{"formula": "amorphous SiO2 with a surface OH concentration of 4.1 × 10¹⁴ cm⁻²", "case": "etch step (*O)2Si(OH)2 + HF(g) + HF(g) → (*O)SiF(OH)2 + *OH + HF(g) (HF breaking the Si-O back bond, with a second HF as the proton's relay), at a site where one Si atom starts bonded to O at 1.60, O at 1.63, O at 1.64, O at 1.64 Å, 1.45 nm² cell", "xc": "HSE06-D3(BJ)//r2SCAN+rVV10", "remark": "not checked against measurements; a better way to the gas may need less; one patch of a glass that a learned potential made; one site of one small amorphous model; the surface is metastable, as it has a lower form", "energy to desorb the gaseous product [eV]": 0.23}